DFT results

| Compound | System | Functional | Remark | Intensity-weighted mean harmonic frequency [cm-1] | 0→1 transition wavenumber (Morse oscillator estimate) [cm-1] | Harmonic frequency with H replaced by D [cm-1] |
|---|---|---|---|---|---|---|
| hydroxylated α-cristobalite SiO2(101) (single silanols, 4.9 OH/nm²) | band of the O-H stretch of OH bonded to Al (2 modes per cell) at the reacting site before the step Al-O-H* + Hf(NMe2)4 → Al-O-Hf(NMe2)3* + HNMe2 (earlier: AlMe3 monomer binds at O-H and loses Me as CH4, then H2O replaces the grafted group's Me with OH, releasing CH4 (twice)), computational cell 1.6 nm² in area | r²SCAN+rVV10 | such values missed their lab check in r2SCAN+rVV10 | 3887 | 3703 | 2831 |